Rh2Pt (space group Immm) by HSE06 hybrid DFT → V/N 14.0 Å3/atom
NaNdSe2 (space group R-3m) by PET-OMat-S (machine-learned potential) → V/N 27.9 Å3/atom
ordered Hf0.75Ti0.25C (space group I4/mmm) by DFT (PBEsol) → V/N 11.7 Å3/atom
Sr2SeH2 (space group I4/mmm) by DFT-LDA → V/N 18.9 Å3/atom